First-principles data

- Si on C's site near the interface of SiO2 on 4H-SiC(11-20), 3.7 Å into the 4H-SiC from interface 2, at a site bonded to 4 Si, Fermi level at the VBM of 4H-SiC, against Si and graphite: HSE06 hybrid DFT (remark: one site in one model; not checked against measurements) E_f (q = 0) 3.93 eV
- CH3C adsorbed on N-terminated ε-TaN(10-11): RPBE//rev-vdW-DF2 (remark: the same calculation in rev-vdW-DF2 missed its lab check) energy of formation from CH₄(g) and H₂(g) 1.42 eV